Simulation summary

crystal & system & method & remark & result \\
\hline
Ge(111), with one H on each top Ge atom & etch step (*Ge)3Ge(CH3) + HCl(g) → (*Ge)2GeCl(CH3) + *GeH (HCl breaking the Ge-Ge back bond), 1.25 nm² cell & transition-state theory on ωB97M-V//r²SCAN+rVV10 & r2SCAN+rVV10 missed its lab check on barriers; a lower path may exist & log10 of the rate in s⁻¹ at which a free site reacts over the barrier with the gas at 1 Torr, 25 °C -27.9; log10 of the rate in s⁻¹ at which a free site reacts over the barrier with the gas at 1 Torr, 250 °C -14.8; log10 of the rate in s⁻¹ at which a free site reacts over the barrier with the gas at 1 Torr, 600 °C -7.6; log10 of the kinetic constant in s⁻¹ for the adsorbed molecule passing over the barrier at 25 °C -20.9 \\
hydroxylated (101) surface of α-cristobalite SiO2, 4.9 OH nm⁻², all single silanols & reaction O-Co(C5H5)* + HCOOH → O-Co(O2CH)* + CpH (co-reactant's ligand exchange; following O-H* + CoCp2 → O-Co(C5H5)* + CpH; the grafted Co is bonded to one O and one OH of the surface), cell cross-section 1.63 nm² parallel to the surface & transition-state theory on r²SCAN+rVV10 & this method missed its lab check on barriers; a lower path may exist; a spin crossing wasn't calculated; its electronic state is in doubt; the products lie above the transition state; the reference surface isn't in its lowest form & decadic logarithm of the rate per available site in 1/s, from the gas phase over the barrier, at 1 Torr and 300 °C 4.5; decadic logarithm of the rate per available site in 1/s, from the gas phase over the barrier, at 1 Torr and 400 °C 4.1; log10[k(100 °C)/s⁻¹], starting from the adsorbed state 5.0; log10[k(200 °C)/s⁻¹], starting from the adsorbed state 6.8; log10[k(300 °C)/s⁻¹], starting from the adsorbed state 8.0; log10[k(400 °C)/s⁻¹], starting from the adsorbed state 8.8 \\